{"compound": "Ta", "space_group": "Im3̄m", "system": "randomly distributed substitutional W on Ta sites, 25.0 per 100 lattice sites", "method": "r²SCAN on PBEsol geometries", "approximate Ta share of the projected DOS at the Fermi level [%]": 82, "approximate W share of the projected DOS at the Fermi level [%]": 18}